Computed values

DFT (PBE) run on Ir3Os2La2B4 (Fmmm) finished: mass density = 13.15 g/cm3, energy relative to competing phases = 31 meV atom⁻¹, crystal binding energy relative to isolated atoms = 7.15 eV atom⁻¹, total DOS at the Fermi energy = 0.61 per eV per atom
HSE06 hybrid DFT run on YbSbO4 (Cmmm) finished: calculated lowest direct bandgap = 3.21 eV, mass density = 7.69 g/cm3
r2SCAN meta-GGA run on SnRh2Mg (Fm-3m) finished: magnetic moment per atom = 0.00 Bohr magnetons per atom
DFT (PBE) run on Mo3Co3Ge2P (P-62m) finished: enthalpy of formation = -0.28 eV atom⁻¹
r2SCAN+rVV10 run on BaPb2C2O6F2 (R-3m) finished: mass density = 6.65 g/cm3, energy relative to competing phases = -28 meV atom⁻¹, crystal binding energy relative to isolated atoms = 5.47 eV atom⁻¹
r2SCAN meta-GGA run on Tc2AgLaO6 (Pmma) finished: cell volume per atom = 12.1 Å³/atom
DFT (PBE) run on CuLiS (F-43m) finished: cell volume per atom = 14.4 Å³/atom
r2SCAN+rVV10 run on Cs2PbCuCl6 (Fm-3m) finished: cell volume per atom = 28.2 Å³/atom
the RPA on formation and cohesion (on PBEsol's orbitals) run on ZrSrO3 (Pnma) (remark: from hcp Zr) finished: random-phase-approximation (RPA) formation energy = -3.53 eV atom⁻¹ [measured: formation enthalpy -1778.2 kJ/mol (298 K)]
a fit to the RPA's screening (on r2SCAN's bands) run on Al2BeS4 (Pnma) finished: inverse screening length = 1.27 Å⁻¹
HSE06 hybrid DFT run on scrutinyite (PbO2) finished: calculated lowest direct bandgap = 0.20 eV
r2SCAN+U run on CrLi3F6 (C2/m) finished: cell volume per atom = 10.3 Å³/atom
r2SCAN meta-GGA run on Zr2LaKS6 (C2/m) finished: shear modulus G = 15 GPa, elastic modulus = 37 GPa
HSE06 hybrid DFT run on cubic TaSrO3 finished: magnetic moment per atom = 0.00 Bohr magnetons per atom
a constant relaxation time in r2SCAN run on SnCs (C2/c), temperature: 300, doping: 20 finished: n-type Seebeck coefficient S (CRTA, n = 10²⁰ cm⁻³, T = 300 K) = -158 μV K⁻¹, constant-relaxation-time thermoelectric power for 10²⁰ holes/cm³ at 300 K = 239 μV K⁻¹
r2SCAN+U+rVV10 run on Fe2Tl3Br2Cl7 (C2/m) finished: enthalpy of formation = -1.06 eV atom⁻¹
r2SCAN+U run on FeNaF4 (P21212) finished: magnetic moment per atom = 0.00 Bohr magnetons per atom
HSE06 hybrid DFT run on TcMnO3 (R3c) finished: calculated VBM–CBM gap = 2.49 eV
r2SCAN meta-GGA run on Ca2IrSi2 (Immm) finished: enthalpy of formation = -0.79 eV atom⁻¹
r2SCAN+rVV10 run on PdNa2Te (P-3m1) finished: cell volume per atom = 27.3 Å³/atom
r2SCAN+rVV10 run on AlHSe (Pnnm) finished: magnetic moment per atom = 0.00 Bohr magnetons per atom
r2SCAN meta-GGA run on CoCl2·2H2O (I-4m2) finished: mass density = 2.64 g/cm3, crystal binding energy relative to isolated atoms = 3.50 eV atom⁻¹ [measured: CoCl2(H2O)2 (C2/m): density 2.477 g/cm³ (298 K)]
r2SCAN meta-GGA run on Sn6Fe6Sc (P6/mmm) finished: cell volume per atom = 17.1 Å³/atom
r2SCAN+U run on TcVF6 (C2/m) finished: magnetic moment per atom = 0.00 Bohr magnetons per atom